* clean (110) surface of molybdenum in comparison with amorphous SiO2 bearing 4.1 OH per square nanometer, initial uptake of MoCl5 after the inhibitor 2,2,6,6-tetramethyl-3,5-heptanedione (enol) (100 Pa; a layer with a one-molecule gap in each cell wherever it stays), precursor at 10 Pa: transition-state theory on r²SCAN+rVV10 (no better than guessing on published processes) (remark: this method missed its lab check on sticking probabilities; first steps on ideal surfaces, not a film's selectivity; one patch of a glass that a learned potential made; the slab has a lower form; this approach missed its lab check on selectivity; uptake on Mo(110) may be too high; uptake on SiO2 is rough) log10(R_Mo(110)/R_SiO2) for uptake at 250 °C 0.0, log10(R_Mo(110)/R_SiO2) for uptake at 400 °C 0.2, log10(R_Mo(110)/R_SiO2) for uptake at 550 °C 0.5
* gas-phase dissociative electron attachment e⁻ + AlH2(tBu) → AlH2 + tBu⁻: ωB97M-V//ωB97X-D3(BJ) (remark: not checked against measurements) thermodynamic threshold energy at 0 K 3.11 eV
* amorphous Al2O3 film surface with an areal OH density of 7.2/nm², bis(cyclopentadienyl)dihydridomolybdenum adsorbed on a full inhibitor layer of acetic acid (bound by AcOH + OH* → C2H3O2* + H2O; 5.4 per nm²), 1.11 nm² cell: transition-state theory on r²SCAN+rVV10 (remark: not checked against measurements; one patch of a glass that a learned potential made; the reference layer relaxed to a lower form; the slab has a lower form; with estimated vibrations) Arrhenius E_des for intact molecular desorption at 250 °C 0.53 eV, log10 of the desorption prefactor of the molecularly adsorbed species in s⁻¹ at 250 °C 17.0, log10 of the rate constant for non-dissociative desorption in s⁻¹ at 150 °C 10.7, log10 of the rate constant for non-dissociative desorption in s⁻¹ at 250 °C 12.0, log10 of the rate constant for non-dissociative desorption in s⁻¹ at 350 °C 12.8
* OsSi (Pm-3m), Si_i center: PBEsol + defect scattering theory (remark: not checked against measurements; a host atom left its site as it relaxed; spin-orbit coupling would change it; may not be converged with the cell's size) specific residual resistivity (dilute limit) 15.3 μΩ cm per at.%
* gas-phase dissociative electron attachment e⁻ + Si(nPr)Cl2 → SiCl2⁻ + nPr: CCSD(T)//ωB97X-D3(BJ) (remark: not checked against measurements) thermodynamic threshold energy at 0 K 0.75 eV
* Au (Fm-3m), free-standing 1.19 nm thick (111) film, 5 atomic layers: RPBE on rescaled r²SCAN geometries DOS at EF 0.322 states/(eV atom)
* elementary step CH2CCH* + * → CHCCH* + H* on Mo(111): r²SCAN+rVV10//rev-vdW-DF2 (remark: not checked against measurements) reaction energy with each species adsorbed separately -0.13 eV
* the third transition state in the aqueous cleavage of the Si-O bond of SiF3-OSiF3 (a cluster model of SiO2) by F⁻, 3 further explicit waters, etchant at 1 mol/L, associative path; at this point: Si-O breaks and 3 H transfers: ωB97M-V/SMD//B3LYP-D4 Wiberg index of the scissile Si–O bond to the leaving group 0.30, IAO partial charge of the central Si 1.99 e, intrinsic atomic orbital (IAO) charge of the departing oxygen -0.91 e
* ZnO (wurtzite), Be content 25% of cation sites, (0001) film at -2% biaxial strain, one quasi-random Zn36Be12O48 cell: r2SCAN (remark: not checked against measurements) unit-cell edge length a 3.036 Å, c lattice parameter 5.102 Å
* the reaction ScBr2* → ScBr* + Br* on Al/Sc-terminated Al3Sc(111): r²SCAN+rVV10//rev-vdW-DF2 (remark: the same calculation in rev-vdW-DF2 missed its lab check) energy barrier for the surface reaction from the adsorbed initial state 1.03 eV
* net deposition reaction RuF5 (g) + 5⁄2 CH3CH(CH3)OH (g) -> Ru (s) + 5⁄2 CH3C(CH3)O (g) + 5 HF (g): rev-vdW-DF2 (remark: this method missed its lab check, putting depositions too far uphill) reaction energy (electronic) -2.56 eV, reaction free energy at 200 °C with each gas at 1 bar -5.59 eV, reaction free energy at 300 °C with each gas at 1 bar -6.16 eV, reaction free energy at 400 °C with each gas at 1 bar -6.73 eV
* Al-terminated θ-CuAl2(110) / CsCl-type IrAl(110) junction, listed from the bottom up, matched at 5:8 surface cells, strained by up to 0.1%, each crystal's close-packed rows turned from the last one's by 22°: RPBE (remark: the same calculation in r2SCAN missed its lab check; an idealized interface; a lower structure may exist) work of adhesion between CuAl2 (bottom) and IrAl (top) 2.16 J m-2
* reaction [In(H2O)6]³⁺ + H2NSO3⁻ ⇌ [In(H2NSO3)(H2O)5]²⁺ + H2O in aqueous solution, ligand, in any protonation state: sulfamate: LC-ωPBE-D3(BJ)/SMD//B3LYP-D4 with no outer waters (remark: the same calculation in ωB97M-V/SMD missed its lab check; the method's mean absolute error on like measurements is 8.8 log units) binding constant expressed as log10 K at 25 °C 3.6
* InGaZnO4 (P2/m), W on In's site next to a vacancy of In, Ga and Zn ordered in rows, charge +2, spin 1, on the In site with 6 O at a mean 2.19 Å and the In site with 6 O at a mean 2.19 Å, about C2 symmetry, nucleus: O with 1 Zn at 2.04 Å and 2 In at 2.20 to 2.22 Å, with the most spin, mean of 2 alike: DD-PBE0 on HSE06 geometries ¹⁷O isotropic hyperfine coupling constant -23.7 MHz, ¹⁷O anisotropic HFCC A_aniso (A∥ = A_iso + 2A_aniso) -65.2 MHz, ¹⁷O CQ -14.3 MHz, local spin population from Voronoi analysis 0.909 electrons
* gaseous ZrF(OH), name: fluoro(hydroxo)zirconium: r²SCAN-D4//ωB97X-D3(BJ) (remark: not checked against measurements) anion VDE 0.71 eV
* gaseous PF4, name: phosphorus tetrafluoride: ωB97X-D3(BJ) P partial atomic charge (Hirshfeld) 0.51 e, minimum Hirshfeld charge on a single F atom -0.15 e, most positive F net atomic charge by Hirshfeld partitioning -0.11 e, Hirshfeld spin population ρ_spin(P) 0.61, lowest Hirshfeld spin population (Nα − Nβ) on one F atom 0.03, highest F Hirshfeld spin population 0.16
* V–Zn pair (neutral atoms, isolated), lowest electronic state found, positive if the Zn end is positive: scalar-relativistic r²SCAN dipole at 1.2 Å internuclear separation -1.17 D, dipole at 1.3 Å internuclear separation -1.52 D, dipole at 1.4 Å internuclear separation -1.94 D, dipole at 1.5 Å internuclear separation -2.20 D, dipole at 1.6 Å internuclear separation -2.17 D, dipole at 1.8 Å internuclear separation -1.51 D
* gas-phase electron-impact dissociative ionization Mg(allyl) + e⁻ → Mg⁺ + allyl + 2e⁻: ωB97M-V//ωB97X-D3(BJ) (remark: not checked against measurements) thermodynamic threshold energy at 0 K 8.07 eV
* monoclinic HfO2 (P21/c), Sn on Hf's site next to a vacancy of O, charge -1, spin 1/2, on the O site with 3 Hf at a mean 2.08 Å, about C1 symmetry, nucleus: Sn with 3 O at 2.12 to 2.44 Å, part of the defect and with the most spin: HSE06 (remark: the isotropic part lacks core polarization) isotropic ¹¹⁹Sn hyperfine coupling constant A_iso -9557 MHz, anisotropic part (A∥ − a)/2 of the ¹¹⁹Sn hyperfine interaction -307 MHz
* low quartz (O2Si), N_O–N_O complex, charge -1, spin 1/2, about C1 symmetry, nucleus: N with 2 Si at 1.67 Å, part of the defect and with the most spin: PBEsol on HSE06 geometries (remark: HSE06, which gave the structure, may spread the hole too far) ¹⁴N Fermi contact hyperfine constant 12.2 MHz, nitrogen-14 anisotropic hyperfine parameter (A∥ − a)/2 24.3 MHz, ¹⁴N nuclear quadrupole coupling constant 3.13 MHz, local spin population from Voronoi analysis 0.521 electrons
* ligand redistribution Rh(CH2CHCH2)3(g) + SiH2Cl2(g) → Rh(CH2CHCH2)2Cl(g) + SiH2ClCH2CHCH2(g): transition-state theory with Eckart tunneling on PW6B95-D3(BJ)//ωB97X-D3(BJ) (remark: not checked against measurements; part of the path wasn't followed, so the barrier may be higher) log₁₀ of the second-order rate constant (cm³ molecule⁻¹ s⁻¹) in the infinite-pressure limit at 100 °C -24.3, log₁₀ of the second-order rate constant (cm³ molecule⁻¹ s⁻¹) in the infinite-pressure limit at 200 °C -22.5, log₁₀ of the second-order rate constant (cm³ molecule⁻¹ s⁻¹) in the infinite-pressure limit at 300 °C -21.2, log₁₀ of the second-order rate constant (cm³ molecule⁻¹ s⁻¹) in the infinite-pressure limit at 400 °C -20.4
* β-Ga2O3 (C2/m) with 8.33% Si occupancy of the Ga sublattice (N_Si = 3.2×10²¹ cm⁻³), periodic array of neutral dopants, site beside 4 O, at the undoped r2SCAN lattice, no spin-orbit coupling: TASK on r²SCAN geometries (remark: not checked against measurements) no. of mobile electrons per dopant atom 1
* pristine iridium (111) substrate, surface Ir atom (bonded to 9 Ir, and to Ta of the adsorbate; 0.1 Å above the adsorbate-free surface's top heavy atom) beside intact adsorbed Ta(NMe2)5, coverage 0.98 per nm²: r²SCAN on r²SCAN+rVV10 geometries (remark: partly dissociated, with a bond stretched by over 18%) atoms-in-molecules (AIM) charge on Ir in the ground state -0.34 e, Bader charge on core-ionised Ir, counting the hole's positive charge -0.47 e
* Si, Ga_Si–Zn_Si complex, charge 0, spin 1/2, about Cs symmetry, nucleus: Si with 4 Si at 2.35 to 2.36 Å, 3.8 Å from the atom with the most spin, mean of 2 alike: HSE06 (remark: probably depends on the cell's size; the isotropic part lacks core polarization) ²⁹Si Fermi contact term -6.45 MHz, A_dip(²⁹Si) (A∥ = A_iso + 2A_dip) -3.99 MHz